Computed values

At the a learned potential, in random cells that it relaxed and DFT didn't level, Ti$_5$TaN$_6$ (C2/m, monoclinic) (pair: Ta Ti) shows a MLIP ordering energy (MLIP-relaxed cells, no DFT relaxation) of 6 meV/atom. At the a learned potential, in random cells that it relaxed and DFT didn't level, Sc$_2$In$_4$O$_9$ (P$\bar{3}$c1, trigonal) (pair: In Sc) shows a MLIP ordering energy (MLIP-relaxed cells, no DFT relaxation) of -2 meV/atom. At the a learned potential, in random cells that it relaxed and DFT didn't level, MgScCrS4 (Imma) (pair: Cr Sc) shows a MLIP ordering energy (MLIP-relaxed cells, no DFT relaxation) of -10 meV/atom. At the a learned potential, in random cells that it relaxed and DFT didn't level, CrCoGe (P63/mmc) (pair: Co Cr) shows a MLIP ordering energy (MLIP-relaxed cells, no DFT relaxation) of 88 meV/atom. At the a learned potential, in random cells that it relaxed and DFT didn't level, Nb$_2$VB$_6$ (P6/mmm, hexagonal) (pair: Nb V) shows a MLIP ordering energy (MLIP-relaxed cells, no DFT relaxation) of 12 meV/atom. At the a learned potential, in random cells that it relaxed and DFT didn't level, LaCu$_2$Ga$_2$ (I4/mmm, tetragonal) (pair: Cu Ga) shows a MLIP ordering energy (MLIP-relaxed cells, no DFT relaxation) of 53 meV/atom. At the a learned potential, in random cells that it relaxed and DFT didn't level, GaAlSe3 (Cc) (pair: Al Ga) shows a MLIP ordering energy (MLIP-relaxed cells, no DFT relaxation) of -1 meV/atom. According to a learned potential, in random cells that it relaxed and DFT didn't, Ag2MgSiTe4 (I-4) (pair: Ag Mg) has a MLIP ordering energy (MLIP-relaxed cells, no DFT relaxation) of 19 meV/atom.